Hf3ZrO8 (space group Amm2), -1% uniaxial strain along [001]
functional: DFT-r2SCAN
volume: 10.9 Å³/atom

Lu2Se3 (space group R-3c)
functional: DFT-r2SCAN
volume: 27.1 Å³/atom

trigonal O9 Re1 W2 (space group #164)
functional: DFT-PBEsol
volume: 13.7 Å³/atom

cubic Ag1 Au1 Ta6 (space group #200)
functional: DFT-PBEsol
volume: 17.4 Å³/atom